Calculated properties

At the r²SCAN level, Os impurity in dipalladium silicide [P6̄2m, #189] (chemical-potential range limited by precipitation of the pure elements or by vacancies forming spontaneously, without other compounds as competing phases) (remark: this method missed its lab check) shows an equilibrium activation energy of diffusion by Pd vacancies, from its most stable site (Pd-rich) of 2.94 eV and an equilibrium activation energy of diffusion by Pd vacancies, from its most stable site (Si-rich) of 1.90 eV.